First-principles data

| compound | system | functional | remark | initial-state Zn 1s binding-energy shift (relative to its element's mean in the defect-free film) [eV] | initial-state Zn 1s binding-energy shift (relative to the same atom without the defect) [eV] |
|---|---|---|---|---|---|
| amorphous oxide with a metal composition of In:Ga:Zn = 2:2:1 | Zn atom (bonded to 4 O; 3.35 Å from the defect) at interstitial H (charge +1; as a hydroxyl; nearest metals Zn at 2.5 Å, Zn at 2.6 Å, Ga at 2.7 Å, In at 2.7 Å and In at 2.9 Å) | DFT-r2SCAN | not checked against measurements; a learned potential made the glass; without the cell's charged background, about 0.2 eV higher per unit of positive charge; with the core hole its sign may differ | 0.16 | 0.03 |
| low-density a-InGaZnO$_4$ model with ρ = 5.24 g·cm⁻³ | Zn atom (bonded to 4 O; 2.06 Å from the defect) at an O vacancy (charge 0; the missing O was bonded to 1 Ga and 2 Zn; nearest metals Ga at 1.6 Å, Zn at 1.7 Å, Zn at 2.1 Å, Zn at 2.9 Å and Ga at 3.0 Å) | DFT-r2SCAN | not checked against measurements; a learned potential made the glass; includes a lasting rearrangement of the glass; with the core hole its sign may differ | 0.00 | 0.09 |
| amorphous oxide with a metal composition of In:Ga:Zn = 4:1:1 | Zn atom (bonded to 4 O; 3.73 Å from the defect) at an O vacancy (charge 0; the missing O was bonded to 1 In, 1 Ga and 2 Zn; nearest metals Ga at 1.6 Å, In at 1.7 Å, Zn at 2.4 Å, Zn at 2.5 Å and Zn at 3.5 Å) | DFT-r2SCAN | not checked against measurements; a learned potential made the glass; with the core hole its sign may differ | 0.36 | 0.53 |
| amorphous In-Zn oxide (In:Zn = 1:5) | Zn atom (bonded to 4 O; 3.92 Å from the defect) at an O vacancy (charge 0; the missing O was bonded to 4 Zn; nearest metals Zn at 1.4 Å, Zn at 1.7 Å, Zn at 2.1 Å, Zn at 2.5 Å and Zn at 3.6 Å) | DFT-r2SCAN | not checked against measurements; a learned potential made the glass; with the core hole its sign may differ | 0.25 | 0.04 |
| amorphous oxide with a metal composition of In:Ga:Zn = 4:2:3 | Zn atom (bonded to 4 O; 2.64 Å from the defect) at an O vacancy holding one H (charge +1; as H on metal; the missing O was bonded to 3 In; nearest metals In at 2.0 Å, In at 2.5 Å, Zn at 2.8 Å, In at 2.9 Å and In at 3.3 Å) | DFT-r2SCAN | not checked against measurements; a learned potential made the glass; without the cell's charged background, about 0.2 eV higher per unit of positive charge; with the core hole its sign may differ | 0.40 | 0.14 |
| In-Zn-O in the amorphous phase (In:Zn at. ratio 1:3) | Zn atom (with a share of the trapped electrons; neighbours O at 1.93, 1.95 and 2.08 Å; nearest metal Zn at 2.44 Å; 1.69 Å from the defect) at an O vacancy holding one H (charge -1; as H on metal; the missing O was bonded to 4 Zn; nearest metals Zn at 1.3 Å, Zn at 1.7 Å, Zn at 1.7 Å, Zn at 2.8 Å and In at 3.3 Å) | DFT-r2SCAN | not checked against measurements; a learned potential made the glass; it may ionize in a larger cell; metals trap two of the electrons, and in HSE06 such forms are almost never as stable as charge +1; includes a lasting rearrangement of the glass; without the cell's charged background, about 0.2 eV higher per unit of positive charge; with the core hole its sign may differ | 0.50 | 0.58 |
| amorphous oxide with a metal composition of In:Ga:Zn = 1:3:6 | Zn atom (bonded to 5 O; to 4 O without the defect; 2.46 Å from the defect) at interstitial H (charge -1; as a hydroxyl; nearest metals Zn at 2.5 Å, Ga at 2.5 Å, In at 2.6 Å, Zn at 2.6 Å and Zn at 2.9 Å) | DFT-r2SCAN | not checked against measurements; a learned potential made the glass; metals trap two of the electrons, and in HSE06 such forms are almost never as stable as charge +1; includes a lasting rearrangement of the glass; without the cell's charged background, about 0.2 eV higher per unit of positive charge; with the core hole its sign may differ | -0.05 | -0.41 |
| amorphous oxide with a metal composition of In:Ga:Zn = 1:2:1 | Zn atom (bonded to 4 O; to 5 O without the defect; 2.34 Å from the defect) at an O vacancy holding two H (charge +2; as one H on metal and a hydroxyl; the missing O was bonded to 1 In, 2 Ga and 1 Zn; nearest metals Ga at 1.7 Å, Ga at 2.2 Å, In at 2.4 Å, Zn at 2.5 Å and Zn at 3.6 Å) | DFT-r2SCAN | not checked against measurements; a learned potential made the glass; without the cell's charged background, about 0.2 eV higher per unit of positive charge; with the core hole its sign may differ | 0.25 | 0.39 |
| In-Zn-O in the amorphous phase (In:Zn at. ratio 1:2) | Zn atom (bonded to 5 O; to 4 O without the defect; 3.27 Å from the defect) at interstitial H (charge -1; as H on metal; nearest metals Zn at 1.6 Å, In at 2.3 Å, In at 2.5 Å, Zn at 2.8 Å and In at 3.1 Å) | DFT-r2SCAN | not checked against measurements; a learned potential made the glass; the structure isn't a minimum in HSE06; usually not the lowest form at this charge; includes a lasting rearrangement of the glass; without the cell's charged background, about 0.2 eV higher per unit of positive charge; with the core hole its sign may differ | -0.17 | 0.24 |
| amorphous oxide with a metal composition of In:Ga:Zn = 3:1:1 | Zn atom (bonded to 4 O; 3.96 Å from the defect) at interstitial H (charge -1; as H on metal; nearest metals Zn at 1.6 Å, Zn at 1.7 Å, In at 2.6 Å, In at 2.7 Å and In at 3.5 Å) | DFT-r2SCAN | not checked against measurements; a learned potential made the glass; usually not the lowest form at this charge; includes a lasting rearrangement of the glass; without the cell's charged background, about 0.2 eV higher per unit of positive charge; with the core hole its sign may differ | -0.07 | -0.23 |
| In-Zn-O in the amorphous phase (In:Zn at. ratio 1:1) | Zn atom (bonded to 5 O; 3.86 Å from the defect) at an O vacancy (charge 0; the missing O was bonded to 1 In and 3 Zn; nearest metals In at 1.5 Å, Zn at 1.7 Å, Zn at 2.4 Å, Zn at 2.4 Å and In at 3.4 Å) | DFT-r2SCAN | not checked against measurements; a learned potential made the glass; with the core hole its sign may differ | 0.06 | 0.33 |
| amorphous Ga-Zn oxide (Ga:Zn = 1:5) | Zn atom (bonded to 4 O; 2.60 Å from the defect) at interstitial H (charge +1; as a hydroxyl; nearest metals Zn at 2.4 Å, Zn at 2.6 Å, Zn at 2.6 Å, Zn at 3.0 Å and Ga at 3.0 Å) | DFT-r2SCAN | not checked against measurements; a learned potential made the glass; without the cell's charged background, about 0.2 eV higher per unit of positive charge; with the core hole its sign may differ | 0.14 | 0.53 |